Crystal & Symmetry & Method & Remark & Energy of mixing from BeCN2 and BeSiN2 in the I-42d structure [meV/atom] \\
\hline
Be4 C1 N8 Si3 & #5 & PET-MAD-S 1.6 (machine-learned potential) & doubtful: the cell and its end members may not have kept one structure & 122.4 \\
Be4SiC3N8 & C2 & PBEsol & doubtful: the cell and its end members may not have kept one structure & 222.9 \\